Calculations on lithium substituting for mercury (Li_Hg) in monoclinic Mg2HgSe3 (Cc, no. 9) with the study of a defect (r2SCAN+rVV10, against HSE06's band edges, with one trapped carrier's self-interaction removed) yield a mid-gap defect formation energy in the most favourable chemical-potential limit of 0.34 eV.

With the study of a defect (r2SCAN+rVV10, against HSE06's band edges), we obtain for an interstitial sodium atom (Na_i) in monoclinic Ag2HgGeTe2Se2 (C2, no. 5) a mid-gap defect formation energy in the most favourable chemical-potential limit of 0.74 eV and a midgap interstitial formation energy E_form relative to the elemental phase of -1.35 eV.

With the study of a defect (r2SCAN+rVV10, against HSE06's band edges), we obtain for titanium substituting for germanium (Ti_Ge) in tetragonal Ag2MgGeSe4 (I-4, no. 82) a mid-gap defect formation energy in the most favourable chemical-potential limit of 0.67 eV.

With the study of a defect (r2SCAN+rVV10, against HSE06's band edges), we obtain for Fe on Bi's site in SrBi2O4 (C2/m) a mid-gap defect formation energy in the most favourable chemical-potential limit of 1.29 eV.

Calculations on interstitial Ni in Bi3NbO7 (C2221) with the study of a defect (r2SCAN, against HSE06's band edges) yield a mid-gap defect formation energy in the most favourable chemical-potential limit of 1.03 eV and a midgap interstitial formation energy E_form relative to the elemental phase of 0.84 eV.

With the study of a defect (r2SCAN+rVV10, against HSE06's band edges), we obtain for interstitial Ni in Bi3O2S3 (I4/mmm) a mid-gap defect formation energy in the most favourable chemical-potential limit of 0.63 eV and a midgap interstitial formation energy E_form relative to the elemental phase of 0.00 eV.

Calculations on interstitial Li in ε-Bi2O3 (Pccn) with the study of a defect (r2SCAN, against HSE06's band edges) yield a mid-gap defect formation energy in the most favourable chemical-potential limit of 0.19 eV and a midgap interstitial formation energy E_form relative to the elemental phase of -1.93 eV.

Calculations on chromium substituting for cadmium (Cr_Cd) in trigonal Cd3Te2S (P3m1, no. 156) with the study of a defect (r2SCAN+rVV10, against HSE06's band edges) yield a mid-gap defect formation energy in the most favourable chemical-potential limit of 1.14 eV and a ΔHf of the defect at EF = E_VBM + Eg/2 on its energetically preferred site, in its most favorable growth limit of 1.14 eV.

Calculations on bismuth substituting for hafnium (Bi_Hf) in trigonal Hf2(CN2)N2 (P-3m1, no. 164) with the study of a defect (r2SCAN, against HSE06's band edges, with one trapped carrier's self-interaction removed) yield a mid-gap defect formation energy in the most favourable chemical-potential limit of 2.54 eV.

With the study of a defect (r2SCAN, against HSE06's band edges, with one trapped carrier's self-interaction removed), we obtain for interstitial Li in wolframite-type MgMoO4 (P2/c) a mid-gap defect formation energy in the most favourable chemical-potential limit of -0.50 eV and a midgap interstitial formation energy E_form relative to the elemental phase of -3.04 eV.

With the study of a defect (r2SCAN+rVV10, against HSE06's band edges), we obtain for As on O's site in CO2 (Pa-3) a mid-gap defect formation energy in the most favourable chemical-potential limit of 3.65 eV.

With the study of a defect (r2SCAN, against HSE06's band edges), we obtain for cobalt substituting for hafnium (Co_Hf) in tetragonal ordered Hf0.5Zr0.5O2 (P-4m2, no. 115) a mid-gap defect formation energy in the most favourable chemical-potential limit of 0.57 eV.

Calculations on Rh on Si's site in 4H-SiC (P63mc) with the study of a defect (r2SCAN, against HSE06's band edges) yield a mid-gap defect formation energy in the most favourable chemical-potential limit of 4.83 eV and a ΔHf of the defect at EF = E_VBM + Eg/2 on its energetically preferred site, in its most favorable growth limit of 4.83 eV.

With the study of a defect (r2SCAN+rVV10, against HSE06's band edges, with one trapped carrier's self-interaction removed), we obtain for Cu on Cd's site in Cd4Te3Se (Pmm2) a mid-gap defect formation energy in the most favourable chemical-potential limit of 0.36 eV.

With the study of a defect (r2SCAN+rVV10, against HSE06's band edges), we obtain for an interstitial magnesium atom (Mg_i) in monoclinic PbS3 (P21/m, no. 11) a mid-gap defect formation energy in the most favourable chemical-potential limit of 1.25 eV and a midgap interstitial formation energy E_form relative to the elemental phase of -2.16 eV.

With the study of a defect (r2SCAN, against HSE06's band edges), we obtain for interstitial N in Sc2O3 (R-3c) a mid-gap defect formation energy in the most favourable chemical-potential limit of 5.33 eV and a midgap interstitial formation energy E_form relative to the elemental phase of 4.30 eV.